free-standing HfO₂ slab (parent phase: tetragonal P42/nmc, orientation: (001), cation layers: 6), top and bottom surfaces each with 1 × (3 O removed, 2 N put in their place) per 25 Å² in-plane cell, indices in the 3.6 × 3.6 × 5.2 Å basis
functional: PBEsol on r2SCAN+rVV10 geometries
remark: not checked against measurements; the film left that phase as it relaxed, and what it became depends on the search
area-normalized excess energy ΔE/2A (average of both faces, relative to the crystal and free NH₃ and H₂O at 0 K): 4.354 J/m^2
ΔE vs. bulk m-phase (P21/c) and free NH₃ and H₂O at 0 K: 1286.3 meV per cation
substitution energy relative to the bare film per 3 O replaced with 2 N, with NH₃ as reactant and H₂O as product (negative if favourable): 4.618 eV
magnitude of the vacuum-level step across the film: 0.00 eV

freestanding ZrO₂ membrane with (101) faces and 8 cation layers, derived from the polar oIII polymorph (Pca2_1), c as the polar axis, uptake of 2 H₂O per surface in a 37 Å² cell
functional: r2SCAN on r2SCAN+rVV10 geometries
remark: not checked against measurements; includes the effect of the field from its faces' net charge; it may have no barrier to the lower form; only metastable
slab energy in excess of the bulk crystal and free H₂O at 0 K, divided by the total area of both surfaces: 0.443 J/m^2
ΔE vs. bulk m-phase (P21/c) and free H₂O at 0 K: 178.2 meV per cation

freestanding Hf₀.₅Zr₀.₅O₂ membrane with (101) faces and 8 cation layers, derived from the polar oIII polymorph (Pca2_1), polar axis c, Hf and Zr in alternate planes, at -1.5% biaxial strain, bare, faces named by its polarization as cut
functional: r2SCAN+rVV10
remark: not checked against measurements; the film left that phase as it relaxed, and what it became depends on the search
(E_slab − N·E_bulk)/(2A), with E_bulk at the same strain as the slab: 2.204 J/m^2
total energy minus that of the strain-free bulk P21/c structure: 671.8 meV per cation
vacuum level (VL) offset of the +P face with respect to the −P face: 0.19 eV